Simulation summary

| Formula | Symmetry | Case | Method | VBM depth below vacuum [eV] | measured |
|---|---|---|---|---|---|
| MgNb2O4 | Pbcm | (010) surface, ending in half a plane of Mg over 2 O, 2 Nb, 2 O, Mg and 2 O, from the bulk band edges | HSE06 | 2.04 | - |
| S2 Se1 Zr1 | P2_1/m, No. 11 | (102)-oriented surface, outermost layer a half-occupied layer of S, subsurface Se, a half-occupied layer of S and Zr, from the bulk band edges | HSE06 | 5.76 | - |
| R-niobium(V) oxide | - | (311)-oriented surface, outermost layer a half-occupied layer of O, subsurface a half-occupied layer of Nb, a half-occupied layer of O and O, from the bulk band edges | r2SCAN | 8.71 | Nb2O5 (phase not stated): ionisation energy = 7.79 eV |
| Cs2 H2 O14 P4 Si1 | P-1, No. 2 | (100)-oriented surface, outermost layer HO2, subsurface O, CsO3, Cs, 2 P, P, P and 4 O, from the bulk band edges | r2SCAN | 7.32 | - |
| Ba2CoSi2O7 | P-421m | (001) surface, ending in 2 Ba over 2 O, from the bulk band edges | HSE06 | 2.56 | - |
| ternary skutterudite Rh2Ge3Se3 | - | (10-11)-oriented surface, outermost layer a half-occupied layer of Ge2Se2, subsurface GeSe2, Ge, 4 Rh, Ge, GeSe2, Ge2Se2 and GeSe2, from the bulk band edges | HSE06 | 5.07 | - |
| B3 Ca5 F1 O9 | Cm, No. 8 | (11-1)-oriented surface, outermost layer Ca, subsurface O, from the bulk band edges | HSE06 | 5.58 | - |
| K1 O2 Y1 | R-3m, No. 166 | (10-11)-oriented surface, outermost layer a half-occupied layer of K, subsurface O, from the bulk band edges | HSE06 | 4.48 | - |
| Mg3HgSe4 | Pmn21 | (100) surface, ending in MgHgSe2 over Mg2Se2, from the bulk band edges | HSE06 | 6.68 | - |
| SnSe5 | C2/m | (40-1) surface, ending in Se over Se, Sn and Se, from the bulk band edges | HSE06 | 6.30 | - |
| copper monofluorophosphate (CuPO3F) | P-1, No. 2 | (111)-oriented surface, outermost layer OF, subsurface Cu, from the bulk band edges | r2SCAN | 7.20 | - |
| Ag1 Al1 Se1 Te1 | Cc, No. 9 | (110)-oriented surface, outermost layer Ag, subsurface Te, from the bulk band edges | r2SCAN+rVV10 | 5.47 | - |